First-principles data

An O_i center in monoclinic HfO2 (q = -1, S = 1/2, approximately C1 symmetry) was studied in DFT-HSE06 (remark: this charge is never the stable one), where its total spin population on the Hf atoms equals -0.04 electrons and its total spin population on the O atoms equals 1.04 electrons.

Within DD-PBE0 on HSE06 geometries, a V_Si center in HfSiO4 (space group I41/amd, tetragonal) (q = -1, S = 1/2, approximately C1 symmetry) is found to have a total spin population on the Hf atoms of 0.00 electrons, a total spin population on the O atoms of 1.00 electrons and a total spin population on the Si atoms of 0.00 electrons.